Simulation summary

Crystal  Space group  Theory  Bulk modulus K [GPa]
NaCaMgSbSe  No. 156  r²SCAN  40